Computed values

r²SCAN+D3(BJ) gives Rb2I2BrCl [Cm, No. 8] (1 + 1 superlattice) (remark: doubtful) a reciprocal of the direction-averaged inverse hole effective mass of 2.354 m0.

GGA-PBEsol gives Na2MgSiSe4 [I-42m, No. 121] (on the lattice of Na2CdSiSe4) a total (electronic + ionic) dielectric constant of 13.9.

HSE12 gives WV2C3 [Cm] a D(E) averaged from about 0.2 eV below to about 0.2 eV above EF of 0.164 states/eV per atom.

HSE predicts that B8As7P [P3m1] has a computed band gap of 1.72 eV.

revTPSS gives FeNi5 [P-6m2, No. 187] (remark: doubtful: it includes the strain energy of another functional's geometry) a ΔEf of 0.01 eV per atom.

vdW-DF-cx predicts that Cu8Co [I4/mmm] has a D(E) averaged from about 0.2 eV below to about 0.2 eV above EF of 0.718 states/eV per atom, a spin polarisation of the electronic states near the Fermi level of -59.01 % and a largest atomic spin magnetic moment of 1.181 μ_B.

optB86b-vdW predicts that PtPdIn [C2/m, No. 12] has a D(E) averaged from about 0.2 eV below to about 0.2 eV above EF of 0.328 states/eV per atom.

GGA-PBEsol gives A15 Nb3Ir (+0.5% biaxial strain in the (001) plane) a D(E) averaged from about 0.2 eV below to about 0.2 eV above EF of 0.688 states/eV per atom, a strain-induced change in total energy of 1.287 meV per atom and an average in-plane stress (tensile positive) of 2.499 GPa.

HSE gives LaEuPo2 [P4/mmm, No. 123] a net magnetic moment μ of 1.76 μB/atom.

HSE predicts that Cs2GaF5 [P4/mmm, No. 123] has a computed minimum direct energy gap of 7.756 eV, a reciprocal of the direction-averaged inverse hole effective mass of 4.584 m0, a modulus of rigidity (Hill average) of 12.78 GPa, a Young's modulus (Voigt–Reuss–Hill average) of 32.41 GPa, a C11 of 39.88 GPa and a C12 of 5.13 GPa.

r²SCAN gives Y3CuZn2 [P-3m1] (on the lattice of Y3AuZn2) a ρλ figure of merit for c-axis transport of 18.71 10⁻¹⁶ Ω m².

GGA-PBEsol gives Nb2GaC MAX phase [P63/mmc] (+2.4% biaxial strain in the (11-20) plane, other dimensions held) (remark: without LO-TO splitting) a highest-frequency Γ mode without LO–TO splitting of 641 cm⁻¹.